According to r²SCAN, Ge diffusing by the vacancy mechanism in HfN (hafnium nitride) (space group Fm-3m, #225) (on the N sublattice, in a pair with one N vacancy) (remark: not checked against measurements) has an E$_{b}$(solute–vacancy), with E$_{b}$ > 0 for attraction of 0.21 eV.
At the r²SCAN level, Ge diffusing by the vacancy mechanism in TaN (tantalum nitride) (space group P-6m2, #187) (on the N sublattice, in a pair with one N vacancy) (remark: not checked against measurements; may not be converged with the cell's size) shows an E$_{b}$(solute–vacancy), with E$_{b}$ > 0 for attraction of 0.60 eV.
According to DD-r2SCAN, Sc on Si's site in Si2N2O (space group Cmc21) (net spin 1 μB at charge 0 and 0 μB at charge -1) has a charge-state transition level (0/-) referenced to the VBM of 1.73 eV and a charge-state transition level (0/-) under the CBM of 6.31 eV.
At the r2SCAN-D4/SMD//B3LYP-D4 level, the aqueous cleavage of the Si-O bond of Si(OSiH3)F2-OSiH3 (a cluster model of SiO2) by acid hydrolysis with H3O⁺ (6 further explicit waters, etchant at 1 mol/L, associative path) (remark: this method missed its lab check; probably too high, as the hydronium must stay beside the bond) shows a relative Gibbs energy of intermediate 3 (adduct, 25 °C, separated reactants = 0) of 49.0 kJ/mol, a ΔG(isolated reactants → Si–O cleavage TS4) at 25 °C of 52.3 kJ/mol and a free energy of the product complex with respect to the isolated reactants at 25 °C of 34.2 kJ/mol.
According to PBEsol on HSE06 geometries, Ba on Zr's site in monoclinic ZrO2 (space group P21/c) (charge -1, spin 1/2, about C1 symmetry) (remark: this charge is never the stable one) has a total barium spin population of 0.03 electrons, a total oxygen spin population of 0.99 electrons and a total zirconium spin population of -0.01 electrons.
According to harmonic transition-state theory on rev-vdW-DF2, the reaction Ru(hfac)2(CO)2* → Ru(hfac)2(CO)* + CO* on Ru(0001) precovered with 13.2 Al per nm² (1.59 nm² cell, hfac: hexafluoroacetylacetonate) (remark: this method missed its lab check on clean surfaces' barriers; the surface itself rearranges; an adsorbed state may be short-lived; the search may have missed a lower arrangement of the layer; may be too fast, as any rise to the separated fragments isn't counted) has a log10(k$_{1}$/s⁻¹), forward step, T = 200 °C of 10.0, a log10(k$_{1}$/s⁻¹), forward step, T = 300 °C of 10.4 and a log10(k$_{1}$/s⁻¹), forward step, T = 400 °C of 10.7.
At the PBE0-D3(BJ)/SMD//B3LYP-D4 level, the aqueous reaction HCl + Zr(OH)(OSiH3)3 → SiH3(OH) + ZrCl(OH)(OSiH3)2 (undissociated molecules at 1 mol/L in pure water, no explicit solvent) (remark: checked against only a few measurements) shows a Gibbs free energy change for the reaction at 25 °C of -23.3 kJ/mol.
At the r²SCAN level, aluminum and molybdenum co-doped o-HfO$_{2}$ (Pbcn), dopant contents 12.5% Al and 6.25% Mo of cation sites (zero stress, one Hf$_{26}$Al$_{4}$Mo$_{2}$O$_{64}$ special quasirandom structure (SQS)) (remark: not checked against measurements) shows a pseudocubic short-axis length of 4.841 angstrom, a b$_{pc}$ (a$_{pc}$ ≤ b$_{pc}$ ≤ c$_{pc}$) of 5.142 angstrom and a longest pseudocubic lattice parameter of 5.684 angstrom.
At the r2SCAN+rVV10 level, a bilayer of BiTeCl (Te-Bi-Cl from the bottom) on BiTeCl (Cl-Bi-Te from the bottom) sliding from AcB CaB to AcB AbC stacking (sites lettered from the bottom, anions in capitals) (remark: not checked against measurements) shows an interlayer sliding barrier per unit area of 1.358 meV Å⁻², an ideal interlayer shear strength of 281 MPa, a 2D elastic stiffness c$_{11}$ (single layer) of 33.0 N/m and a 2D elastic stiffness c$_{12}$ (single layer) of 8.3 N/m.
At the ωB97M-V//ωB97X-D3(BJ) level, the gas-phase dissociative ionization e⁻ + Ni(OH)(dmamp) → Ni(dmamp) + OH⁺ + 2 e⁻ (dmamp: 1-dimethylamino-2-methyl-2-propoxo) (remark: not checked against measurements) shows a thermochemical onset at 0 K of 17.12 eV.
At the HSE level, a Sn-vacancy complex (V$_{C}$–Sn$_{C}$) in C (carbon) (space group Fd-3m, #227) (ground-state configuration in each charge state) shows a thermodynamic transition level ε(-1/-2) relative to the valence band maximum at a hydrostatic volumetric strain of -1.5% of 3.156 eV, a thermodynamic transition level ε(-1/-2) relative to the valence band maximum at a hydrostatic volumetric strain of +1.5% of 3.100 eV, a charge transition level ε(-1/-2) relative to the VBM at -2% biaxial strain in the (001) plane, most favorable defect orientation of 3.119 eV, a charge transition level ε(-1/-2) relative to the VBM at +2% biaxial strain in the (001) plane, most favorable defect orientation of 2.861 eV, a (-1/-2) charge transition level above the VBM at -1% strain under uniaxial stress along [110], most favorable defect orientation of 3.092 eV and a (-1/-2) charge transition level above the VBM at +1% strain under uniaxial stress along [110], most favorable defect orientation of 3.075 eV.
At the r²SCAN level, the Cr impurity at the Mo(110)/bcc-Ta(110) coincidence-site-lattice interface (solute on the most compressed Mo site, 1 solute per 0.63 nm², 9:8 surface-cell match, 19.5° rotation, Ta strained 1.1% and 1.1%) (remark: not checked against measurements; an idealized interface, with no sites tried inside the Ta; an atom of the conductor has entered the other material) shows a segregation energy relative to a substitutional site in bulk Mo (negative = favorable segregation) of -0.01 eV.
According to LC-ωPBE-D3(BJ)/SMD//B3LYP-D4, the aqueous cleavage of the Si-H bond of Si(SiH3)F2-H (a cluster model of silicon) by OH⁻ with N(CH3)4⁺ (3 further explicit waters, etchant at 1 mol/L, its parts already together, associative path) (remark: this method missed its lab check) has a G(reactant complex) − G(separated reactants) at 25 °C of 27.7 kJ/mol, a free energy of intermediate 1 (adduct) at 25 °C with respect to the separated reactants of -60.9 kJ/mol, a G(INT2) − G(separated reactants) at 25 °C (bond broken, new group on the center) of 7.8 kJ/mol and a free energy of the product complex with respect to the isolated reactants at 25 °C of -142.1 kJ/mol.
According to LDA, layered hexagonal (held flat) GaN with Zn on 16.7% of the cation sites and Hf on 16.7% of the cation sites (clamped to the wurtzite phase's (0001) plane at -2% biaxial strain, one quasi-random Ga32Zn8Hf8N48 cell) (remark: not checked against measurements) has an a-axis lattice constant of 3.165 angstrom and a cell parameter c of 5.221 angstrom.
At the r2SCAN+rVV10 level, the etch step (*Ge)2(*SiH)Ge(OH) + H2O(g) + H2O(g) → (*Ge)(*SiH)Ge(OH)2 + *GeH + H2O(g) (H2O breaking the Ge-Ge back bond, with a second H2O as the proton's relay) on Si$_{0.5}$Ge$_{0.5}$(100)(2×1) with two H per dimer (one on each atom) (cell area 1.22 nm²) (remark: its k-points omit Γ, so the gap may be too wide; one random arrangement of the alloy) shows a highest occupied orbital energy of the initial slab on the absolute vacuum scale of -5.19 eV, a lowest unoccupied level of the slab relative to the vacuum level before reaction of -3.55 eV and a vacuum-referenced energy of the slab's highest occupied state after reaction and desorption of any volatile product of -5.05 eV.
At the B3LYP-D4/C-PCM level, transition state 2 along the aqueous HF pathway cleaving Ti-O in Ti(OSiH$_{3}$)$_{2}$(OH)-OSiH$_{3}$, a cluster representing a silicate of Ti (3 further explicit waters, etchant at 1 mol/L, a path on which the metal first binds the new group; at this point: H transfer) shows a Ti–O_LG distance (LG: leaving group) of 2.067 angstrom and an imaginary frequency magnitude of 606 cm^-1.
At the r2SCAN+rVV10 level, a free-standing (-111) film of 6 cation layers cut from monoclinic (P21/c) Hf0.5Zr0.5O2 (Hf and Zr in alternate planes, bare, doped with 2 Dy for Hf and 1 O vacancy per 44 Å² cell, dopants in the second cation layer) (remark: this method missed its lab check; includes a move of the O vacancy to the surface) shows an E(Dy at site) − E(Dy at mid-film), negative if favorable of -0.551 eV per Dy.
According to harmonic transition-state theory on rev-vdW-DF2, the reaction Ru(dmbd)(CO)3* → Ru(CO)3* + dmbd* on Al-terminated RuAl(100) precovered with 14.9 Al per nm² (1.61 nm² cell, dmbd: 2,3-dimethylbutadiene) (remark: this method missed its lab check on clean surfaces' barriers; the barrier may be far too high, as the path may not begin at the reactant's lowest pose; the layer is metastable; only an estimate, as no saddle converged; may be too fast, as any rise to the separated fragments isn't counted; further bonds break past the saddle) has a log10 of the reactive sticking probability at 300 °C of -0.4.
At the GGA-PBEsol level, perovskite SrTiO3 with 2 Na for Sr and 2 Ta for Ti in 8 formula units (one quasi-random cell, stress-free, space group Cm, pseudocubic axes a ≤ b ≤ c, single domain at 0 K and fixed strain) (remark: the same calculation in r2SCAN+rVV10 missed its lab check; a very soft mode makes the permittivity uncertain along one axis; the cell is polar, so this may be a frozen ferroelectric's response; omits the quantum motion that keeps real SrTiO3 non-polar) shows an average static dielectric constant of 106, a static dielectric tensor component ε$_{aa}$ of 75.9, a zero-frequency dielectric constant for E ∥ b of 121 and a static ε$_{r}$ along c of 121.
According to ωB97M-V/C-PCM//B3LYP-D4, the aqueous oxidation of the Si-H bond of Si-H at a corner of a ten-atom cage cut from silicon and capped with H, as on a (111) face (a cluster model of silicon) by H2O2 with F⁻ (3 additional explicit water molecules, 1 M preassociated etchant, stepwise oxidation) (remark: this method missed its lab check) has a G(reactant complex) − G(separated reactants) at 25 °C of 33.1 kJ/mol, a ΔG‡(TS1) relative to separated reactants (Si–O formation + 2 H transfers, 25 °C) of 84.2 kJ/mol, a G(adduct intermediate) − G(separated reactants) at 25 °C of 72.2 kJ/mol, a TS2 free energy relative to the sum of the isolated reactants (H-O forms as Si-H and O-O break with H transfer, T = 25 °C) of 127.6 kJ/mol and a free energy of the product complex with respect to the isolated reactants at 25 °C of -381.8 kJ/mol.
According to HSE, substitutional Ti on the Hf site complexed with substitutional P on the Si site (Ti$_{Hf}$–P$_{Si}$) in HfSiO$_{4}$ (hafnium silicate) (space group I4$_{1}$/amd, #141) (ground-state configuration in each charge state) (remark: not checked against measurements) has a formation energy relative to the unstrained crystal at -1.5% hydrostatic volume strain, charge +1, Fermi energy at the valence band edge of -192 meV, a formation energy relative to the unstrained crystal at +1.5% hydrostatic volume strain, charge +1, Fermi energy at the valence band edge of 181 meV, an E$_{form}$(ε$_{biax}$ = -2%) − E$_{form}$(ε$_{biax}$ = 0), (001) plane, q = +1, E$_{F}$ = E$_{V}$ of -420 meV, an E$_{form}$(ε$_{biax}$ = +2%) − E$_{form}$(ε$_{biax}$ = 0), (001) plane, q = +1, E$_{F}$ = E$_{V}$ of 286 meV, a change in defect formation energy at -1% strain under uniaxial stress along [100] for charge state +1, most favorable orientation, Fermi level at the VBM of -94 meV and a change in defect formation energy at +1% strain under uniaxial stress along [100] for charge state +1, most favorable orientation, Fermi level at the VBM of 75 meV.
According to HSE, a vacancy on the O sublattice complexed with substitutional Y on the La site (V$_{O}$–Y$_{La}$) in hexagonal lanthanum oxide (space group P-3m1, #164) (charge -1, spin 1/2, on the O site with 6 La at a mean 2.73 Å, about C1 symmetry, nucleus: La with 7 O at 2.37 to 2.91 Å, 3.73 Å from the atom with the most spin) (remark: this charge is never the stable one; the defect's images may have set the spin's place) has a ∫(ρ↑ − ρ↓) dV over the atom's Voronoi cell of 0.078 electrons, a l = 1 component of the spin population in the atom's PAW sphere of 0.003 electrons, a N$_{d}$↑ − N$_{d}$↓ in the atom's PAW sphere of 0.034 electrons and a f-electron spin density integrated over the atomic PAW sphere of 0.009 electrons.
According to HSE06 on r2SCAN geometries, an O atom (bonded to 1 In and 2 Ga; 2.52 Å from the defect) at interstitial H (charge -1; as H on metal; nearest metals Zn at 1.8 Å, In at 2.0 Å, Zn at 2.6 Å, Ga at 2.8 Å and Ga at 2.9 Å) in amorphous oxide with a metal composition of In:Ga:Zn = 1:3:2 (remark: such values missed their lab check; a learned potential made the glass; usually not the lowest form at this charge) has a ¹⁷O quadrupole coupling C_Q (eQV_zz/h) of 4.87 MHz.
According to ωB97M-V/SMD//B3LYP-D4, the aqueous cleavage of the Si-N bond of Si(NH2)2(OH)-NHSiH3 (a cluster model of silicon nitride) by NH2OH (by its O) (3 further explicit waters, etchant at 1 mol/L, associative path) (remark: this method missed its lab check; a deeper minimum may come first, from which it would be higher; ωB97M-V's Si-N barriers are far below those from measured etch rates) has a common logarithm of the transition-state theory (TST) rate per bond per second in 1 molar etchant at 25 °C of 2.2 and a log_10 of the second-order transition-state theory rate constant per bond in M⁻¹ s⁻¹ (25 °C, dilute limit) of 2.2.